We ran ωB97X-D3(BJ) on the gas-phase oxidative addition IrCl(CO)3 + CH3CH2I → Ir(C2H5)ClI(CO)3 and found that its Hirshfeld charge of Ir in the first reactant is 0.00 e, its r(C-I) for the reacting bond of reactant 2 is 2.13 Å, its Mayer bond order of the reacting C-I bond in the second reactant is 1.03 and its Hirshfeld charge of the reacting C atom in the second reactant is -0.08 e.
We ran ωB97X-D3(BJ) on the gas-phase reaction of Ir(Me-amd)(CO) with SiH2Cl2 by oxidative addition to form Ir(Me-amd)(SiH2Cl)Cl(CO) (Me-amd: N,N'-dimethylacetamidinate) and found that its Hirshfeld charge of Ir in the first reactant is 0.06 e, its r(Si-Cl) for the reacting bond of reactant 2 is 2.04 Å, its Mayer bond order of the reacting Si-Cl bond in the second reactant is 1.18 and its Si Hirshfeld charge (reactant 2) is 0.35 e.
We ran ωB97X-D3(BJ) on the oxidative addition reaction IrCl(CO)3 + CH4 → IrH(CH3)Cl(CO)3 in the gas phase and found that its Hirshfeld charge of Ir in the first reactant is 0.00 e, its r(C-H) for the reacting bond of reactant 2 is 1.10 Å, its Mayer bond order of the reacting C-H bond in the second reactant is 1.00 and its C Hirshfeld charge (reactant 2) is -0.17 e.
When the gas-phase oxidative addition Ir(acac)(cod) + SiH2Cl2 → IrH(SiHCl2)(acac)(cod) (acac: acetylacetonate, cod: 1,5-cyclooctadiene) is calculated with ωB97X-D3(BJ), the Hirshfeld charge of Ir in the first reactant is 0.20 e, the r(Si-H) for the reacting bond of reactant 2 is 1.47 Å, the Mayer bond order of the reacting Si-H bond in the second reactant is 0.94 and the Si Hirshfeld charge (reactant 2) is 0.35 e.
When the gas-phase oxidative addition Ir(hfac)(CO) + Si2H6 → Ir(SiH3)2(hfac)(CO) (hfac: hexafluoroacetylacetonate) is calculated with ωB97X-D3(BJ), the Hirshfeld charge of Ir in the first reactant is 0.16 e, the length of the Si-Si bond of the second reactant that undergoes reaction is 2.33 Å, the bond order (Mayer) of the second reactant's Si-Si bond involved in the reaction is 0.95 and the Hirshfeld charge of the reacting Si atom in the second reactant is 0.2 e.
When the vapor-phase conversion of Ir(acac)(CO)2 into IrH(GeH3)(acac)(CO)2 by oxidative addition of GeH4 (acac: acetylacetonate) is calculated with ωB97X-D3(BJ), the Hirshfeld charge of Ir in the first reactant is 0.09 e, the r(Ge-H) for the reacting bond of reactant 2 is 1.53 Å, the Mayer bond order of the reacting Ge-H bond in the second reactant is 0.96 and the Ge Hirshfeld charge (reactant 2) is 0.24 e.
When the gas-phase oxidative addition Ir(EtCp)(CO) + NH3 → IrH(EtCp)(NH2)(CO) is calculated with ωB97X-D3(BJ), the Hirshfeld charge of Ir in the first reactant is 0.02 e, the r(N-H) for the reacting bond of reactant 2 is 1.01 Å, the Mayer bond order of the reacting N-H bond in the second reactant is 1.00 and the N Hirshfeld charge (reactant 2) is -0.33 e.